Computed values

Ba6 Hf4 Ir1 O36 Ta7 Tl6 (R-3m, no. 166)
functional: DFT-HSE06
theoretical Eg: 2.9 eV

MgRh (P4/nmm), no spin
functional: DFT-r2SCAN
volumetric mass density: 6.38 g/cm^3
cohesive energy: 3.76 eV atom⁻¹
DOS at the Fermi level: 1.228 per eV per atom

Ag2 Cu3 O6 (P-1, no. 2)
functional: DFT-r2SCAN
formation energy from the elements: -0.5 eV atom⁻¹

Pt1 Sb2 (Pnnm, no. 58), without spin polarization
functional: r2SCAN+rVV10
volumetric mass density: 10.31 g/cm^3
cohesive energy: 4.42 eV atom⁻¹
DOS at the Fermi level: 0.169 per eV per atom
lab value: Pt1 Sb2 (geversite, Pa-3): density 10.91 g/cm³ (from X-ray cell)